Computed values

Formula, Space group, System, Method, Remark, Result
hexagonal H3O3Y (0001), -, d_slab = 8.7 Å, hybrid DFT (HSE06), -, theoretical VBM–CBM gap 5.38 eV
tetragonal Co2Fe3Ni (1 1 0), P4mm, d_slab = 5.2 Å, hybrid DFT (HSE06), -, density of electronic states g(E) within roughly 0.2 eV on either side of the Fermi level 0.217 states/eV per atom; spin polarisation near the Fermi level 17.16 %; largest atomic spin magnetic moment 3.325 Bohr magnetons
bcc V, -, -, rev-vdW-DF2, -, density of electronic states g(E) within roughly 0.2 eV on either side of the Fermi level 1.823 states/eV per atom; avg. Fermi velocity vF 3.916 10⁵ m/s
orthorhombic AlF5H2K2O, Cmcm, "mercury on the aluminum site, sublattice concentration 1/4", hybrid DFT (HSE06), -, a-axis length 9.654 Å; cell length b 8.057 Å; c 7.903 Å; average bond length at the dopant site (6 nearest neighbors) 2.156 Å; relative change in mean atomic volume 5.565 %
triclinic GeSc2Te4 (0 0 1), P-1, d_slab = 19.2 Å, HSE03+SOC, -, theoretical VBM–CBM gap 0.55 eV
orthorhombic BaMgO7Te2, Ama2, "arsenic on the oxygen site (site 1 of 5), sublattice concentration 1/28", MACE-MPA-0 (machine-learned potential), -, substitution energy 4.50 eV
trigonal BaO6PtTe (11-20), P312, d_slab = 7.9 Å, optPBE-vdW, "doubtful: the cells may differ in a second way, such as a distortion that only some of them made, so their differences needn't come from the stated change", ionization potential 5.69 eV
L12 Pt3Sn, -, "cadmium on the tin site, sublattice concentration 1/8", rMS-RPBEl, doubtful: it includes the strain energy of another functional's geometry, substitution energy 0.58 eV